{"formula": "orthorhombic perovskite potassium niobate", "case": "sheared by +0.75% between the [100] and [010] axes", "xc": "PBE0", "calculated smallest valence-to-conduction band gap at the same k-point [eV]": 4.972}